DFT results

| formula | symmetry | method | result |
|---|---|---|---|
| Bi$_{2}$MgZrO$_{6}$ | R3, rhombohedral | DFT (r2SCAN) | volume 14 Å³/atom |
| Sr$_{2}$RuNbO$_{6}$ | I4/m, tetragonal | DFT (r2SCAN) | site moments (Ru) 0.63 μB; site moments (Nb) -0.05 μB |